First-principles data

Task: estimate the rev-vdW-DF2 result for the band of the Si-O stretch of O bonded to Hf and Si (mixed with the Hf-O stretch of O bonded to Hf and Si; one mode per cell) at the reacting site after the step O-H* + HfCp(NMe2)3 → O-Hf(C5H5)(NMe2)2* + HNMe2 on OH-terminated α-cristobalite SiO<sub>2</sub>(101) with 4.9 single Si-OH groups per nm² (in-plane cell area of 1.6 nm²) (remark: the product may have lower forms).
Answer: avg. bond length (stretching bonds) 1.611 Å